Computed values

YAlO3 (P21/m) by DFT (r2SCAN) => lowest optical phonon at the zone centre (negative if imaginary) 92.42 cm⁻¹